{"compound": "InScCdO4", "space_group": "R3m, #160", "system": "-1.5% uniaxial strain along [0001]", "method": "PBE0", "computed min. direct gap [eV]": 3.341}
{"compound": "CuPt-ordered GaAlAs2", "space_group": "R3m", "system": "-2.25% uniaxial strain along [0001], other dimensions held", "method": "GFN1-xTB (tight binding)", "minimum optical phonon frequency ω_min at the Γ point (imaginary modes negative) [cm^-1]": 38.86}
{"compound": "ordered Ta0.5Nb0.5WMo", "space_group": "Amm2, #38", "system": "-1% uniaxial strain along [010]", "method": "GGA-PBEsol", "average volume per atom [Å³/atom]": 16.1}
{"compound": "ordered Ba0.5Sr0.5HfO3", "space_group": "Fm-3m, #225", "method": "GGA-PBE", "remark": "doubtful: the cell's symmetry or starting geometry may have kept it from a lower structure", "computed min. direct gap [eV]": 3.647}
{"compound": "ordered In0.5Al0.5Sb", "space_group": "P-4m2, #115", "method": "PBEsol+D3(BJ)", "average volume per atom [Å³/atom]": 30.6}
{"compound": "ZrHf2O6", "space_group": "I4/mmm, #139", "system": "at 4 GPa", "method": "GGA-PBEsol", "remark": "doubtful", "harmonic mean of the directional hole effective masses [mₑ]": 0.704}
{"compound": "anatase TiO2", "space_group": "I41/amd", "system": "+4.5% shear strain between [110] and [001]", "method": "GGA-PBE", "energy relative to the unstrained structure [meV per atom]": 2.749, "shear stress τ [GPa]": 1.752}
{"compound": "TaSiCSn", "space_group": "Pmm2", "method": "rev-vdW-DF2", "remark": "doubtful", "Fermi velocity averaged over the Fermi surface [10⁵ m/s]": 3.867}